DFT results

| compound | space group | case | method | result |
|---|---|---|---|---|
| Ta2Nb2Ru | I4/mmm | - | PBEsol | DOS within ~0.2 eV of E$_F$ 0.611 states/eV per atom |
| Al$_3$Ca$_3$Ge$_2$Zn(10$\bar{1}$0) | P$\bar{6}$2m, #189 | d$_{slab}$ = 18.1 Å | HSE06 | DOS within ~0.2 eV of E$_F$ 0.268 states/eV per atom |
| CuGe$_2$La$_2$Pd(11$\bar{2}$0) | P$\bar{6}$m2, #187 | d$_{slab}$ = 8.6 Å | TASK | DOS within ~0.2 eV of E$_F$ 0.739 states/eV per atom |
| CClGd$_2$(11$\bar{2}$0) | R$\bar{3}$m, #166 | d$_{slab}$ = 5.5 Å | HSE06 | DOS within ~0.2 eV of E$_F$ 0.167 states/eV per atom; spin polarization P close to the Fermi level 99.96 %; maximum local spin moment 7.126 μ_B |